Calculated properties

compound; symmetry; case; method; remark; result
ZrW₃C₂; P6₃/mmc; -; SevenNet-0 (machine-learned potential); -; volume 14 Å³/atom
Rb₂Cs₂PBr; R3̄m; in the unit cell of Rb₂Cs₂PCl; PET-MAD-S 1.6 (machine-learned potential); -; "elastic constant C44 5.04 GPa; Poisson's ratio (Hill average) 0.332; longitudinal speed of sound in a polycrystal 2.426 km/s; transverse speed of sound in a polycrystal 1.216 km/s; elastic Debye temperature 113.5 K"
TiMoN₂; P3̄m1; -; PET-OMat-S (machine-learned potential); -; "shear modulus (Hill average) 181.4 GPa; Young's modulus (Hill average) 453.9 GPa; highest zone-centre vibration of the computed cell 604.3 cm⁻¹; energy relative to the P63/mmc order 10.29 meV/atom; Poisson's ratio (Hill average) 0.251; longitudinal speed of sound in a polycrystal 8.720 km/s"
NbWS₄; P6̄m2; +1.5% (0001) biaxial strain; DFT (PBE); -; density of states within about 0.2 eV of the Fermi level 0.442 states/eV per atom
B2NP; P-6m2; -; hybrid DFT (HSE06); -; computed smallest direct gap 0.816 eV
HfSnS₄; -; 2D sheet, in the unit cell of TiSnS₄; DFT-LDA; -; work function 6.3 eV
Ba₃SrNb₂O₉; P3̄m1; +2% strain along the [0001] axis, no transverse cell relaxation; DFT (PBEsol); -; "energy relative to the unstrained cell 1.700 meV/atom; uniaxial stress, positive in tension 1.956 GPa"
Sr₂SnNbO₆; P4/mmm; -; DFT-LDA; doubtful: it includes the strain energy of another functional's geometry; formation energy -2.9 eV/atom